DFT results

Calculations on gas-phase negative ion formation via e⁻ + SnCl3(OSiH3) → SnCl2(OSiH3) + Cl⁻ with PBE0-D3(BJ)//ωB97X-D3(BJ) (remark: not checked against measurements) yield a thermochemical threshold Eth(0 K) of 0.01 eV.